{"compound": "Ni3Sn4", "space_group": "#12", "system": "Ni3Sn4-type structure, axes b < c < a, β = 105°, in shear on (010) along [001], other stresses relaxed", "method": "RPBE", "true (Cauchy) shear stress when sheared by 1.4% [GPa]": 0.69, "true (Cauchy) shear stress when sheared by 3.5% [GPa]": 1.68, "true (Cauchy) shear stress when sheared by 7% [GPa]": 3.26, "true (Cauchy) shear stress when sheared by 10.5% [GPa]": 4.62, "true (Cauchy) shear stress when sheared by 14% [GPa]": 5.67, "true (Cauchy) shear stress when sheared by 17.5% [GPa]": 6.31}
{"compound": "GaP (gallium phosphide)", "space_group": "#216", "system": "under (111)[-1-12] shear, all other stress components relaxed", "method": "DFT (r2SCAN)", "true (Cauchy) shear stress when sheared by 1.4% [GPa]": 0.68, "true (Cauchy) shear stress when sheared by 3.5% [GPa]": 1.76, "true (Cauchy) shear stress when sheared by 7% [GPa]": 3.65, "true (Cauchy) shear stress when sheared by 10.5% [GPa]": 5.64, "true (Cauchy) shear stress when sheared by 14% [GPa]": 7.70, "true (Cauchy) shear stress when sheared by 17.5% [GPa]": 9.74}
{"compound": "TiAl", "space_group": "P4/mmm", "system": "L10 structure, in shear on (110) along [1-10], other stresses relaxed", "method": "RPBE", "true (Cauchy) shear stress when sheared by 21% [GPa]": 6.64, "true (Cauchy) shear stress when sheared by 22.1% [GPa]": 6.70, "true (Cauchy) shear stress when sheared by 24.5% [GPa]": 6.52, "true (Cauchy) shear stress when sheared by 28% [GPa]": 4.86}
{"compound": "RuSi", "space_group": "Pm-3m", "system": "in shear on (110) along [1-11], other stresses relaxed", "method": "DFT (PBEsol)", "true (Cauchy) shear stress when sheared by 1.4% [GPa]": 1.80, "true (Cauchy) shear stress when sheared by 3.5% [GPa]": 4.69, "true (Cauchy) shear stress when sheared by 7% [GPa]": 9.61, "true (Cauchy) shear stress when sheared by 10.5% [GPa]": 13.9}
{"compound": "RhSi", "space_group": "P213", "system": "B20 structure, in shear on (001) along [010], other stresses relaxed", "method": "DFT (r2SCAN)", "true (Cauchy) shear stress when sheared by 15.7% [GPa]": 11.6, "true (Cauchy) shear stress when sheared by 17.5% [GPa]": 11.3, "true (Cauchy) shear stress when sheared by 21% [GPa]": 5.85}
{"compound": "Mo5Si3 (pentamolybdenum trisilicide)", "space_group": "#140", "system": "W5Si3-type crystal, [001] shear loading on (010), cell otherwise free to relax", "method": "RPBE", "true (Cauchy) shear stress when sheared by 21% [GPa]": 15.2, "true (Cauchy) shear stress when sheared by 24.5% [GPa]": 15.5, "true (Cauchy) shear stress when sheared by 28% [GPa]": 15.3, "true (Cauchy) shear stress when sheared by 31.5% [GPa]": 13.2}
{"compound": "CdS (cadmium sulphide)", "space_group": "#186", "system": "wurtzite, (10-10)[-12-10] shear, all other stress components relaxed", "method": "DFT (r2SCAN)", "true (Cauchy) shear stress when sheared by 21% [GPa]": 2.51, "true (Cauchy) shear stress when sheared by 24.5% [GPa]": 2.63, "true (Cauchy) shear stress when sheared by 26.3% [GPa]": 2.64, "true (Cauchy) shear stress when sheared by 28% [GPa]": 2.63, "true (Cauchy) shear stress when sheared by 29.8% [GPa]": 2.57, "true (Cauchy) shear stress when sheared by 31.5% [GPa]": 2.47}
{"compound": "Si2N2O (disilicon dinitride oxide)", "space_group": "#36", "system": "sinoite structure, axes c < b < a, shear on (001) along [110], other stresses relaxed", "method": "RPBE", "true (Cauchy) shear stress when sheared by 35% [GPa]": 17.6}